Simulation summary

DFT-r2SCAN run on GaAl2N3 (Imm2), -2% biaxial strain in the (001) plane finished: longest N bond length in the first coordination shell = 1.949 angstrom, perpendicular strain ε⊥ along the (001) normal = 2.051 %
DFT-r2SCAN run on YScAl₂N₄ (No. 10), +2.4% biaxial strain in the (001) plane finished: longest N bond length in the first coordination shell = 2.344 angstrom, perpendicular strain ε⊥ along the (001) normal = -0.935 %
DFT-r2SCAN run on Ge₂N₂O (No. 36), +1% uniaxial strain along [010] finished: longest N bond length in the first coordination shell = 1.835 angstrom, ⟨ε⊥⟩ = -0.143 %
DFT-HSE06 run on Al₃NP₂ (No. 44), at 10 GPa finished: longest N bond length in the first coordination shell = 1.969 angstrom, volume change = -7.229 %
DFT-r2SCAN run on YScIn₂N₄ (No. 25), -1% uniaxial strain along [001] finished: longest N bond length in the first coordination shell = 2.413 angstrom, ⟨ε⊥⟩ = 0.235 %
DFT-r2SCAN run on Ba₂N₂F (No. 15), +1% biaxial strain in the (001) plane finished: longest N bond length in the first coordination shell = 1.284 angstrom, perpendicular strain ε⊥ along the (001) normal = -0.660 %
DFT-r2SCAN run on GaAlB₂N₄ (No. 6), +1.5% biaxial strain in the (010) plane finished: longest N bond length in the first coordination shell = 1.685 angstrom, perpendicular strain ε⊥ along the (010) normal = -0.616 %
DFT-r2SCAN run on PNO (No. 9), +3% biaxial strain in the (001) plane finished: longest N bond length in the first coordination shell = 1.555 angstrom, perpendicular strain ε⊥ along the (001) normal = -1.758 %